Calculated properties

| compound | space group | case | theory | remark | result |
|---|---|---|---|---|---|
| Fe3Pt4Cu | P4/mmm, no. 123 | Cr-on-Fe substitution (site 1 of 2), x_Cr = 8.33% | DFT (PBEsol) | doubtful | D(E) averaged from about 0.4 eV below to about 0.4 eV above EF 0.751 states/eV per atom; spin polarization ratio near the Fermi energy -29.98 %; net μ_spin per cell 34.4 μ_B; largest local spin magnetic moment μ_spin 3.012 μ_B |
| Y4ScAs5 | I4/m | - | PET-OMat-S (machine-learned potential) | - | shear modulus (VRH average) 47.79 GPa; VRH Young's modulus 118.0 GPa; elastic stiffness constant C11 159.2 GPa; elastic stiffness constant C12 38.84 GPa; elastic stiffness constant C13 24.41 GPa; elastic stiffness constant C33 172.1 GPa |